r2SCAN+rVV10 run on originally adsorbate-free Ge(100) with buckled dimer rows in p(2×2) order, with 15.6 F nm⁻² added by adsorption, reaction F(g) → F(surface), 1.28 nm² cell (remark: this method missed its lab check on metals; a rebuilt layer, which a real surface needn't reach) finished: integral reaction energy at this coverage, averaged from zero coverage = -4.40 eV
RPBE//r2SCAN+rVV10 run on Cu(111) + 6.1 Br/nm² (adsorbed on the bare surface), reaction Br(g) → Br(surface), 0.66 nm² cell (remark: r2SCAN+rVV10 missed its lab check) finished: integral reaction energy at this coverage, averaged from zero coverage = -2.46 eV
HSE06//r2SCAN+rVV10 run on F-covered AlN(10-10) at a coverage of 6.5 F atoms/nm², starting from the clean surface, reaction F(g) → F(surface), 0.93 nm² cell (remark: not checked against measurements; a rebuilt layer, which a real surface needn't reach) finished: integral reaction energy at this coverage, averaged from zero coverage = -5.03 eV
rev-vdW-DF2//r2SCAN+rVV10 run on Cl-substituted monolayer MoS2 with 2.9 S atoms per nm² replaced, reaction S(surface) + 1/2 Cl2(g) → Cl(surface) + 1/2 S2(g), 1.40 nm² cell (remark: not checked against measurements) finished: integral reaction energy at this coverage, averaged from zero coverage = 1.64 eV
HSE06//r2SCAN+rVV10 run on originally adsorbate-free Si(100) with buckled dimer rows in p(2×2) order, with 8.5 Br nm⁻² added by adsorption, reaction HBr(g) → Br(surface) + 1/2 H2(g), 1.18 nm² cell (remark: r2SCAN+rVV10 missed its lab check on metals; a rebuilt layer, which a real surface needn't reach) finished: integral reaction energy at this coverage, averaged from zero coverage = -1.23 eV
RPBE//r2SCAN+rVV10 run on initially bare monoclinic HfO2(-111), after replacing 0.8 O per nm² by 2 Cl each, reaction O(surface) + 2 HCl(g) → 2 Cl(surface) + H2O(g), 1.31 nm² cell (remark: not checked against measurements) finished: integral reaction energy at this coverage, averaged from zero coverage = -1.34 eV
RPA@PBEsol//r2SCAN+rVV10 run on previously bare (111) facet of bixbyite-phase In2O3 on which O atoms at an areal density of 0.6 nm⁻² have each been replaced with 2 Cl, reaction O(surface) + 2 HCl(g) → 2 Cl(surface) + H2O(g), 1.78 nm² cell (remark: not checked against measurements) finished: integral reaction energy at this coverage, averaged from zero coverage = -2.91 eV
r2SCAN+rVV10 run on hydroxylated rutile SnO2(110), with 4.7 terminal OH and 4.7 bridging OH per nm², after adsorbing 0.8 HCl per nm², reaction HCl(g) → HCl(surface, split or whole), 1.29 nm² cell (remark: not checked against measurements; sensitive to the slab's thickness) finished: integral reaction energy at this coverage, averaged from zero coverage = -1.06 eV